With r2SCAN+rVV10, we obtain for the band of the bend of OH bonded to Hf and Zn (mixed with the torsion of OH bonded to Hf; one mode per cell) at the reacting site after the step Hf-O-H* + ZnEt2 → Hf-O-ZnEt* + C2H6 (earlier: HfCl4 binds at O-H and loses Cl as HCl, then H2O replaces the grafted group's Cl with OH, releasing HCl (three times)) on Q³ α-cristobalite SiO2(101) surface (4.9 SiOH nm⁻²) (computational cell 1.6 nm² in area) (remark: such values missed their lab check in r2SCAN+rVV10; the product may have lower forms; less sure, as it couples to atoms that were held) an ω_harm of 368 cm-1 and a harmonic wavenumber after deuteration (H → D) of 299 cm-1.